DFT results

Sc₅ZrN₄ (C2/m) by r²SCAN => rigidity modulus 108 GPa, Young's modulus E 262 GPa
Be₂ZrTiTe₂ (Amm2) by r2SCAN+rVV10 => rigidity modulus 37 GPa, Young's modulus E 89 GPa
indium (P4₁32) by r2SCAN+rVV10 => rigidity modulus 3 GPa, Young's modulus E 9 GPa; vs lab value: In (A6, I4/mmm): shear modulus 3.68 GPa; In (I4/mmm): Young's modulus 11 GPa (293 K)
Ca₄Ta₂O₉ (P-3c1) by r²SCAN => rigidity modulus 57 GPa, Young's modulus E 148 GPa
Mg₂CdZnS₄ (Pmn2₁) by r²SCAN => rigidity modulus 22 GPa, Young's modulus E 60 GPa
Zn₁₁SnTe₈Se₄ (P1) by r2SCAN+rVV10 => rigidity modulus 18 GPa, Young's modulus E 48 GPa
Mg₆GeTe₈ (Imm2) by r2SCAN+rVV10 => rigidity modulus 11 GPa, Young's modulus E 30 GPa
Sc₄Nb₄F₂₇ (P-1) by r²SCAN => rigidity modulus 34 GPa, Young's modulus E 84 GPa
HgCd (P63/mmc) by r2SCAN+rVV10 => rigidity modulus 4 GPa, Young's modulus E 11 GPa
CuSO4 (Pnma) by r2SCAN+rVV10 => rigidity modulus 38 GPa, Young's modulus E 98 GPa
Cu₇Se₄ (Pnma) by r²SCAN => rigidity modulus 19 GPa, Young's modulus E 52 GPa
Cs₂Sb₂TeSe₃ (P-1) by r2SCAN+rVV10 => rigidity modulus 8 GPa, Young's modulus E 21 GPa